Calculated properties

ωB97X-D3(BJ) predicts that the gas-phase oxidative addition TaHCp2 + H2O → TaH2Cp2(OH) (remark: the path may end in a higher isomer of the product) has a Hirshfeld charge on the Ta in the product of 0.41 e.